## aqueous cleavage of the Ti-N bond of Ti(OOH)(OH)2-NHTi(OH)3 (a cluster model of titanium nitride in peroxide) by H2O2 (keeping its O-O bond), 3 further explicit waters, etchant at 1 mol/L, a path on which the metal first binds the new group
LC-ωPBE-D3(BJ)/SMD//B3LYP-D4 results
remark: this method missed its lab check; the vibrations don't confirm a saddle; includes the metal's uptake of water; the metal may hold too few waters; forms with a further bridge, which can be much lower, were left out
ΔG(isolated reactants → Ti–N cleavage TS4) at 25 °C: 2.9 kJ mol⁻¹

## a-Si₃N₄ carrying 4.3 F and 4.3 NH per square nanometre, O atom (bonded to N of the surface) of reacted O3 (split into O (on N) and O2 (on Si)), coverage 0.86 per nm²
r²SCAN on r²SCAN+rVV10 geometries results
remark: one small patch, and a learned potential made the glass; the surface is metastable, as it has a lower form; other products may be lower
ground-state QTAIM charge of O: -0.35 e

## surface reaction Si₂Cl₆(ads) → 2 SiCl₃(ads) on Co/Si-terminated CoSi(100) with 3.4 PF₃ per nm² coadsorbed, 1.17 nm² cell
RPBE//rev-vdW-DF2 results
remark: the barrier may be far too high, as the path may not begin at the reactant's lowest pose; further bonds break past the saddle; the reactant is unbound in this method, so this means little
activation barrier relative to the adsorbed reactant: 2.59 eV

## elementary step CH₃CHNCH₃* → CH₃CNCH₃* + H* at the Co/Si-terminated (110) surface of CoSi₂
harmonic transition-state theory on optB88-vdW//rev-vdW-DF2 results
remark: the same calculation in rev-vdW-DF2 missed its lab check on barriers
log10 of the forward rate constant in s⁻¹ at 200 °C: 10.2
log10 of the forward rate constant in s⁻¹ at 300 °C: 10.7
log10 of the forward rate constant in s⁻¹ at 400 °C: 11.0
log10 of the backward rate constant in site⁻¹ s⁻¹ at 300 °C and unit coverages: 8.9
log10 of the probability of reaction per surface impingement from the gas at 300 °C: 0.0

## hydroxylated bixbyite Y₂O₃(111) surface with 3.1 bridging OH groups per nm², Cl atom (in Cl3Ti; bonded to Ti) of the adsorbed product of the step O-H* + TiCl4 → O-TiCl3* + HCl, coverage 0.52 per nm²
r²SCAN on r²SCAN+rVV10 geometries results
remark: the product may have lower forms
ground-state QTAIM charge of Cl: -0.67 e
final-state partial charge on Cl from Bader analysis, including the charge of the core hole: 0.06 e
increase in the adsorbate's Bader electron population with the core hole (an overestimate of the charge transfer): 0.29

## amorphous InGaZnO_x (In/Ga/Zn molar ratio 2/1/3), O atom (bonded to 1 In, 1 Ga and 2 Zn; 3.34 Å from the defect) at an O vacancy with two H 3.6 and 3.9 Å away (charge +2; as one H on metal and a hydroxyl; the missing O was bonded to 1 In and 3 Zn; the metals nearest to the vacant site are Zn at 1.7 Å, Zn at 2.2 Å, Zn at 2.2 Å, In at 2.5 Å and Zn at 3.0 Å)
DFT (r2SCAN) results
remark: not checked against measurements; a learned potential made the glass; without the cell's charged background, about 0.2 eV higher per unit of positive charge; with the core hole its sign may differ
initial-state O 1s core-level shift (CLS) from the mean O binding energy in the defect-free film: 0.25 eV
change in the atom's initial-state O 1s binding energy on introducing the defect: 0.04 eV

## Al₃O₃N in the amorphous state, reaction Al-O + HCl → Al-Cl + H-O of one molecule with one Al-O bond, mean over 3 typical bonds
PBE0-D3(BJ) on r²SCAN+rVV10 geometries results
remark: the same calculation in r2SCAN+rVV10 missed its lab check on reaction energies; a learned potential made the glass; the search is unsure in glasses with a metal; many such bonds gave no path; at some sites the attacked bond doesn't fully break
E(product) − E(empty glass) − E(free molecule): 2.19 eV

## amorphous InGaZnO_x (In/Ga/Zn molar ratio 2/3/1), O atom (bonded to 2 Ga and 1 Zn; 3.73 Å from the defect) at interstitial H (charge +1; as a hydroxyl; nearest metals Ga at 2.4 Å, In at 2.5 Å, Ga at 2.5 Å, Ga at 2.8 Å and Ga at 3.0 Å)
HSE06 on r²SCAN geometries results
remark: such values missed their lab check; a learned potential made the glass; includes a lasting rearrangement of the glass
C_Q(¹⁷O): 6.15 MHz

## amorphous InGaZnO_x (In/Ga/Zn molar ratio 5/1/6), In atom (neighbours O at 2.04, 2.14, 2.15 and 2.23 Å; H at 1.81 Å; nearest metal Zn at 3.10 Å; 1.81 Å from the defect) at an O vacancy holding one H (charge -1; as H on metal; the missing O was bonded to 3 In and 1 Ga; nearest metals In at 2.2 Å, In at 2.6 Å, Ga at 2.7 Å, In at 2.8 Å and In at 3.3 Å)
LAK on r²SCAN geometries results
remark: such values missed their lab check, which had only other elements; a learned potential made the glass; it may ionize in a larger cell; metals trap two of the electrons, and in HSE06 such forms are almost never as stable as charge +1
¹¹⁵In NMR quadrupolar coupling parameter C_Q: 306 MHz
EFG asymmetry parameter η: 0.72

## amorphous InGaZnO_x (In/Ga/Zn molar ratio 3/2/1), Zn atom (bonded to 5 O; to 4 O without the defect; 2.39 Å from the defect) at interstitial H (charge +1; as a hydroxyl; nearest metals Zn at 2.4 Å, In at 2.5 Å, Zn at 2.5 Å, Ga at 2.6 Å and Zn at 2.7 Å)
DFT (r2SCAN) results
remark: not checked against measurements; a learned potential made the glass; without the cell's charged background, about 0.2 eV higher per unit of positive charge; with the core hole its sign may differ
initial-state Zn 1s core-level shift (CLS) from the mean Zn binding energy in the defect-free film: 0.41 eV
change in the atom's initial-state Zn 1s binding energy on introducing the defect: 0.24 eV

## RhAl [Pm-3m], interstitial He, under 1 bar of He, if no compound forms
r²SCAN+rVV10 on rescaled r²SCAN geometries results
remark: not checked against measurements
log₁₀ solubility of He (He/host atomic ratio) at 100 °C: -81.8
log₁₀ solubility of He (He/host atomic ratio) at 400 °C: -47.7
log₁₀ solubility of He (He/host atomic ratio) at 800 °C: -31.9

## gas-phase reaction GeMe3(O2CH) → GeMe3 + O2CH
a collision-limit estimate on CCSD(T)//PBE0-D3(BJ) results
remark: not checked against measurements; a large T1 diagnostic; the program warned about an electronic state
upper limit of log10 k∞ (k∞ in s⁻¹) at 200 °C: -30.7
upper limit of log10 k∞ (k∞ in s⁻¹) at 300 °C: -22.0
upper limit of log10 k∞ (k∞ in s⁻¹) at 400 °C: -15.9

## rutile tin dioxide, molybdenum dopant on a tin site (Mo_Sn), charge 0, spin 1, about C2h symmetry, nucleus: Sn with 6 O at 2.06 to 2.07 Å, 3.72 Å from the atom with the most spin, mean of 2 alike
DD-PBE0 on HSE06 geometries results
remark: the isotropic part lacks core polarization
Fermi contact term of the ¹¹⁹Sn hyperfine interaction: -84.4 MHz
axial component b of the tin-119 hyperfine tensor (A∥ = A_iso + 2b): -2.31 MHz

## clean In₂O₃(111) (bixbyite, space group Ia-3), surface In atom (bonded to 5 O, and to F of the adsorbate; 0.8 Å below the adsorbate-free surface's top heavy atom; one of 2 alike) beside reacted HF (split into F (on In) and H (on O)), coverage 0.56 per nm²
r²SCAN+rVV10 results
remark: other products may be lower
smallest bonded In–O distance: 2.11 angstrom
largest bond length d(In–O): 2.30 angstrom
In–F bond length to the adsorbate: 2.22 angstrom

## amorphous Ga-Zn-O with Ga:Zn = 2:1, Zn atom (neighbours O at 1.96, 2.00 and 2.14 Å; H at 1.63 Å; nearest metal Ga at 2.86 Å; 1.63 Å from the defect) at an O vacancy holding one H (charge +1; as H on metal; the missing O was bonded to 2 Ga and 2 Zn; nearest metals Zn at 1.9 Å, Ga at 1.9 Å, Zn at 2.4 Å, Ga at 2.4 Å and Zn at 3.4 Å)
LAK ΔSCF on r²SCAN geometries results
remark: not checked against measurements; a learned potential made the glass; without the cell's charged background, about 0.2 eV higher per unit of positive charge
Zn 2p core-level shift (CLS) from the mean Zn binding energy in the pristine film: 0.57 eV

## ScF3(100) at its fivefold site, reaction Sc* + 3 F* + 2 PEt3(g) → Sc vacancy + ScF3(PEt3)2(g) at a top Sc atom (originally bonded to 5 F), 1.62 nm² cell
HSE06-D3(BJ)//r²SCAN+rVV10 results
remark: not checked against measurements; includes a rearrangement of the surface; the vacancy's form may be peculiar to r2SCAN+rVV10
overall ΔE per removed atom: 3.41 eV

## P_Si close to the Si₄O₅N₂–Si(001) interface, 1.6 Å into the amorphous Si4O5N2 from interface 2, at a site bonded to 1 N + 3 O
hybrid DFT (HSE06) results
remark: one site in one model; shallow levels aren't counted
stable charge state throughout the Si band gap: 1 e

## sapphire (aluminum oxide), calcium dopant on an aluminum site neighboring a chlorine dopant on an oxygen site (Ca_Al–Cl_O), charge +2, spin 1, about C1 symmetry, nucleus: Ca with 7 O at 2.09 to 2.84 Å and 1 Cl at 2.50 Å, part of the defect, 4.04 Å from the atom with the most spin
PBEsol on HSE06 geometries results
remark: the isotropic part lacks core polarization
⁴³Ca Fermi-contact hyperfine constant: -8.15 MHz
anisotropic ⁴³Ca hyperfine constant b (A∥ = a + 2b): -1.86 MHz

## CF₃C(O)CC(CF)O on the θ-CuAl₂(101) surface terminated by Al and Cu
rev-vdW-DF2 results
remark: this method missed its lab check
E_form using H₂O, CH₄, HF and H₂ gases as references: 8.52 eV

## otherwise unpassivated GaN(101̄0) surface, reaction NH3(g) + CH3* → NH2* + CH4(g) (exchange with a surface group; the molecule's H atom bonds to the surface group's C atom, and the rest of the molecule stays on the surface) at a surface Ga atom, a neighbouring N bears H, 1.32 nm² cell
HSE06-D3(BJ)//r²SCAN+rVV10 results
remark: not checked against measurements; a higher saddle may lie on the way; the barrier may be largely the molecule's release from another site; the saddle covers only a later part of the step
activation barrier relative to the adsorbed state: 1.57 eV
TS energy vs. separated reactants: -0.10 eV

## bare Ti(0001), surface Ti atom (bonded to H and 9 Ti; level with the adsorbate-free surface's top heavy atom; one of 4 alike) beside the adsorbed product of the step H2 → H* + H* (H2 dissociates at a bond to H), coverage 0.84 per nm²
r²SCAN ΔSCF on r²SCAN+rVV10 geometries results
remark: its lab check passed, but had no case like this; the product may have lower forms
BE(Ti 2p3/2) relative to the Fermi edge with single-line experimental calibration: 453.74 eV
ΔBE(Ti 2p3/2) vs. the substrate peak: 0.01 eV
Ti 2p3/2 core-level shift excluding final-state screening, relative to the same line of the substrate: 0.17 eV
final-state term of ΔEB(Ti 2p3/2) relative to the substrate peak: -0.16 eV

## a free-standing (0001) film of 4 cation layers cut from hexagonal (P-3m1) La2O3, indexed on a 3.9 × 3.9 × 6.1 Å cell, 2×2 cell, with 1 × (O replaced by 2 Cl) on each face per 53 Å² cell
r²SCAN+rVV10 results
remark: not checked against measurements; the film left that phase as it relaxed, and what it became depends on the search
mean cation–anion bond length in cation layer 1 (numbered from the surface, average of the two faces): 2.488 angstrom
mean cation–anion bond length in cation layer 2 (numbered from the surface, average of the two faces): 2.430 angstrom

## amorphous Ga-Zn-O with Ga:Zn = 5:1, Ga atom (bonded to 4 O; 3.76 Å from the defect) at interstitial H (charge -1; as a hydroxyl; nearest metals Ga at 2.4 Å, Ga at 2.5 Å, Ga at 2.6 Å, Ga at 2.6 Å and Ga at 2.9 Å)
HSE06 on r²SCAN geometries results
remark: such values missed their lab check; a learned potential made the glass; metals trap two of the electrons; includes a lasting rearrangement of the glass
⁷¹Ga quadrupolar coupling constant C_Q: 16.5 MHz

## interstitial H in amorphous In-Sn oxide (In:Sn = 9:1), Fermi level at the conduction band minimum, against ½H2
DFT (r2SCAN) results
remark: a learned potential made the glass; not checked against measurements
SD of E_form over sites (charge state +1): 0.16 eV
formation energy standard deviation across sites (charge -1, -1 state restricted to the hydride): 0.27 eV

## GaSb (F-43m) with Mg on 1.56% of the Ga sites (2.7×10²⁰ cm⁻³), periodic array of neutral dopants, at the undoped r2SCAN+rVV10 lattice, no spin-orbit coupling
TASK on r²SCAN geometries results
remark: not checked against measurements
penetration of the Fermi level into the valence band of the impurity-free host with as many holes in a uniform negative background: 0.175 eV

## cubic BAs [F-43m], interstitial P, in the lowest form on its migration path
DFT (PBEsol) results
remark: a rival form or path lies close; not checked against measurements
relaxation volume (charge state +1, electron reservoir at the VBM): 26.2 Å^3
Ω_rel for q = +1 with EF at the conduction-band minimum: 25.0 Å^3

## fcc Al Σ5 (310)[001] symmetric tilt grain boundary with Ni segregant, 0.99 solute atoms per nm²
RPBE results
remark: the same calculation in r2SCAN missed its lab check
solute segregation energy from its most stable site in bulk Al to the most favourable segregation site (negative for exothermic segregation): -0.81 eV

## amorphous InGaZnO4 (cooled at 270 K/ps), Ga atom (bonded to 4 O; 3.89 Å from the defect) at two interstitial H from a split H2 (charge 0; as one H on metal and a hydroxyl; the metals nearest to either H are Zn at 1.7 Å, In at 2.1 Å, Zn at 2.5 Å, Zn at 2.5 Å and In at 2.7 Å)
HSE06 on r²SCAN geometries results
remark: such values missed their lab check; a learned potential made the glass
⁷¹Ga quadrupolar coupling constant C_Q: -19.1 MHz

## Ni(EtCp)2 adsorbed on Ni/Si-terminated NiSi(111) precovered with 1.3 (EtCp) per nm², 1.54 nm² cell
rev-vdW-DF2 results
shortest C-Si distance (adsorbate C, surface Si): 1.98 angstrom
maximum C–C bond distance in the adsorbate: 1.55 angstrom
longest Ni-C bond length in the adsorbate: 2.15 angstrom

## Ni3Si [Pm-3m], Na migration by the vacancy mechanism, on Ni's site, paired with a vacancy of Ni
DFT (r2SCAN) results
remark: not checked against measurements; an upper bound; activation energies built on it missed their lab check
migration barrier in all three dimensions: 1.39 eV
energy of the highest solute–vacancy exchange transition state above the lowest-energy solute–vacancy pair: 1.36 eV

## c-silicon, substitutional gold neighboring substitutional carbon (Au_Si–C_Si), in its lowest form at each charge
hybrid DFT (HSE06) results
lowest principal value of the elastic dipole tensor for q = +1, EF = E_VBM (positive = expansive): -20.3 eV
intermediate principal value of the elastic dipole tensor (positive = expansive) for charge state +1, Fermi level at the VBM: -20.3 eV
largest principal value of the elastic dipole tensor in charge state +1 with the Fermi level at the VBM (positive for lattice expansion): 0.4 eV

## Mo at the W(001)/TiN(001) coincidence interface, one solute atom per 0.80 nm², matched at 8:9 surface cells, rotated by 45°, TiN strained by -0.2% and -0.2%
RPBE results
remark: not checked against measurements; an idealized interface, with no sites tried inside the TiN
E_seg,min (from a bulk W substitutional site, negative if bound): -0.37 eV